Computed values

Pb2SiGeO8 (No. 6) by DFT (LDA) => energy of mixing from PbSiO4 and PbGeO4 in the Pmn21 structure 2.966 meV/atom